DFT results

crystal; case; method; remark; result
gaseous Ge(dmamp)⁺; singlet, cation of: (1-dimethylamino-2-methyl-2-propoxo)germanium; ωB97X-D3(BJ); -; zero-point energy 5.519 eV
gaseous NCl2Br; name: bromodichloroamine; ωB97X-D3(BJ); -; zero-point energy 0.175 eV
gaseous N2O; name: nitrous oxide; ωB97X-D3(BJ); -; zero-point energy 0.312 eV
gaseous ReO2Cl⁺; doublet, cation of: chlorodioxorhenium; ωB97X-D3(BJ); -; zero-point energy 0.214 eV
gaseous Y(vinyl)Cl2; name: dichloro(vinyl)yttrium; ωB97X-D3(BJ); -; "zero-point energy 1.156 eV; lowest harmonic wavenumber 33 cm-1; highest harmonic wavenumber 3197 cm-1"
gaseous Cl2O; name: dichlorine monoxide; ωB97X-D3(BJ); -; zero-point energy 0.112 eV
gaseous GaOF⁻; doublet, anion of: fluorooxogallium; ωB97X-D3(BJ); -; zero-point energy 0.090 eV
gaseous Co2(CO)8⁺; doublet, rearranged, cation of: dicobalt octacarbonyl; ωB97X-D3(BJ); -; zero-point energy 1.824 eV
gaseous Si(vinyl)F3⁺; doublet, cation of: trifluoro(vinyl)silane; ωB97X-D3(BJ); -; zero-point energy 1.364 eV
gaseous SnMe3(OCH2CF3); name: trimethyl(2,2,2-trifluoroethoxo)tin; ωB97X-D3(BJ); -; zero-point energy 4.257 eV
gaseous GaCl(OH)2⁻; doublet, anion of: chlorodihydroxogallium; ωB97X-D3(BJ); -; "zero-point energy 0.732 eV; lowest harmonic wavenumber 123 cm-1; highest harmonic wavenumber 3886 cm-1"
gaseous MgH(OEt)⁺; doublet, cation of: ethoxohydridomagnesium; ωB97X-D3(BJ); -; zero-point energy 1.931 eV
gaseous Si(CH2Ph)F3⁻; doublet, anion of: (benzyl)trifluorosilane; ωB97X-D3(BJ); the ion is at best metastable; zero-point energy 3.438 eV
gaseous InBr3(CO)⁻; doublet, in loosely held pieces, anion of: tribromo(carbonyl)indium; ωB97X-D3(BJ); -; "zero-point energy 0.209 eV; lowest harmonic wavenumber 17 cm-1; highest harmonic wavenumber 2225 cm-1"
gaseous InMe2(dmp); name: (3-dimethylaminopropyl)dimethylindium (DADI); ωB97X-D3(BJ); -; zero-point energy 6.541 eV
gaseous Mn(MeCp)⁻; sextet, anion of: (methylcyclopentadienyl)manganese; ωB97X-D3(BJ); -; zero-point energy 3.007 eV
gaseous InBr3(NCMe)⁻; doublet, in loosely held pieces, anion of: (acetonitrile)tribromoindium; ωB97X-D3(BJ); -; zero-point energy 1.315 eV
gaseous IrMe(CO)2; name: dicarbonyl(methyl)iridium; ωB97X-D3(BJ); -; zero-point energy 1.425 eV
gaseous SnClI3⁺; doublet, cation of: chlorotriiodotin; ωB97X-D3(BJ); -; "zero-point energy 0.090 eV; lowest harmonic wavenumber 43 cm-1; highest harmonic wavenumber 434 cm-1"
gaseous HfI⁻; triplet, anion of: hafnium monoiodide; ωB97X-D3(BJ); -; "zero-point energy 0.009 eV; harmonic wavenumber 150 cm-1"
gaseous Mo(O2CH)2⁺; quartet, cation of: bis(formato)molybdenum; ωB97X-D3(BJ); -; zero-point energy 1.316 eV
gaseous Al(O)H⁻; doublet, anion of: hydridooxoaluminium; ωB97X-D3(BJ); -; zero-point energy 0.192 eV
gaseous Ir(O)H; name: hydridooxoiridium; ωB97X-D3(BJ); -; zero-point energy 0.242 eV
gaseous AuF3⁻; doublet, anion of: gold trifluoride; ωB97X-D3(BJ); -; zero-point energy 0.120 eV
gaseous SnH3(SH); name: trihydrido(sulfanyl)tin; ωB97X-D3(BJ); -; "zero-point energy 0.813 eV; lowest harmonic wavenumber 131 cm-1; highest harmonic wavenumber 2755 cm-1"
gaseous EtCp; name: ethylcyclopentadienyl radical; ωB97X-D3(BJ); -; zero-point energy 3.728 eV
gaseous CHFClBr⁺; doublet, cation of: bromochlorofluoromethane; ωB97X-D3(BJ); -; "zero-point energy 0.572 eV; lowest harmonic wavenumber 224 cm-1; highest harmonic wavenumber 3190 cm-1"
gaseous CHI2⁻; singlet, anion of: diiodomethyl radical; ωB97X-D3(BJ); -; zero-point energy 0.373 eV
gaseous SiMe(OEt)2; name: diethoxo(methyl)silicon; ωB97X-D3(BJ); -; zero-point energy 4.891 eV
gaseous SiH(NEt2)2⁻; singlet, anion of: bis(diethylamido)hydridosilicon; ωB97X-D3(BJ); -; zero-point energy 7.780 eV
gaseous ScCl3(OMe2)⁻; doublet, anion of: trichloro(dimethyl ether)scandium; ωB97X-D3(BJ); -; zero-point energy 2.317 eV
gaseous Nb(NH2)⁻; quartet, anion of: amidoniobium; ωB97X-D3(BJ); -; zero-point energy 0.626 eV